Computed values

Task: estimate the r²SCAN result for a free-standing (100) nanofilm (thickness 1.21 nm) of tantalum arsenide (I41md) (7 atomic layers) (remark: not checked against measurements; magnetic here, unlike the bulk, perhaps spuriously).
Answer: energy ΔE above the bulk crystalline phase (T = 0 K) 0.434 eV/atom and surface excess energy based on nominal area at 0 K 2.41 J m-2